Simulation summary

| Compound | Theory | Remark | Activation barrier from the adsorbed reactant [eV] |
|---|---|---|---|
| dissociation of adsorbed CHOH into adsorbed HCO and adsorbed H on the Ru/Si-terminated (110) surface of CsCl-type RuSi | RPBE//rev-vdW-DF2 | - | 0.62 |
| dissociation of adsorbed CH3C(CH2)CH2 into adsorbed CH3C(CH)CH2 and H on the Al/Rh-terminated RhAl(110) surface | RPBE//rev-vdW-DF2 | - | 0.92 |
| the reaction CH2CHCH* → CH2CHC* + H* on Si-terminated PtSi(011) (axes b < a < c) | RPBE//rev-vdW-DF2 | - | 2.38 |
| formation of CH3* and SiCl2* from SiCl2CH3* on (021)-oriented C49-TiSi2 with silicon termination (axis convention a < c < b) | optB88-vdW//rev-vdW-DF2 | the same calculation in rev-vdW-DF2 missed its lab check | 1.36 |